* SnSiO4 (P21): DFT-PBEsol average distance from Sn to its 5 nearest neighbors 2.047 angstrom